Computed values

magnesium vanadium nitride Mg<sub>4</sub>VN<sub>4</sub> [P-43m] | HSE (remark: doubtful: the run may have ended in a false, metastable or unconverged electronic or spin state) | largest on-site spin moment 1.242 Bohr magnetons
sodium lithium vanadium oxide Na<sub>2</sub>Li<sub>3</sub>VO<sub>5</sub> [C2/c] | PBE+U | largest on-site spin moment 0.000 Bohr magnetons
cesium rubidium cobalt fluoride Cs<sub>2</sub>RbCoF<sub>5</sub> [P4/mbm] | r²SCAN | largest on-site spin moment 2.710 Bohr magnetons
sodium iron palladium oxide Na<sub>3</sub>Fe<sub>3</sub>PdO<sub>8</sub> [R-3m] | GGA-PBE (remark: not the ground state; doubtful: the cells may be in different spin or electronic states, so their differences needn't come from the stated change) | largest on-site spin moment 4.060 Bohr magnetons
CdI2-type CoBr<sub>2</sub> | rev-vdW-DF2 | largest on-site spin moment 2.409 Bohr magnetons [lab value: ordered moment 2.8 μB (hexagonal, for Co, neutron diffraction)]
CaCrGeO5 [C2/c] | PBE+U | largest on-site spin moment 2.210 Bohr magnetons
vanadium ruthenium antimonide V<sub>2</sub>Ru<sub>3</sub>Sb<sub>4</sub> [P6<sub>3</sub>/mmc] | GGA-PBE | largest on-site spin moment 1.190 Bohr magnetons
SnSrFeBiO<sub>6</sub> [F-43m] | GGA-PBEsol (remark: not the ground state) | largest on-site spin moment 2.373 Bohr magnetons